Computed values

[Sn(SO4)2]2− in water (distorted pyramidal, with the ion at the apex, singlet, ligand bound by 4 sulfuryl O; ligand, in any protonation state: sulfate) was studied in ωB97M-V/SMD//B3LYP-D4 with no outer waters, where its lowest Wiberg bond order from Sn to the ligand's sulfuryl O equals 0.27 and its highest Wiberg bond order from Sn to the ligand's sulfuryl O equals 0.41.